Crystal	Symmetry	Functional	Result
ScTaS2	P-3m1	DFT (PBE)	C13 98.87 GPa; C33 277.6 GPa; C44 142.6 GPa; ν_H 0.251; isotropic aggregate V_P 5.890 km s⁻¹; transverse wave speed c_T in a polycrystalline solid 3.396 km s⁻¹
Ga2AlPAs2	P3m1	DFT (PBEsol)	C13 36.82 GPa; C33 151.1 GPa; C44 39.11 GPa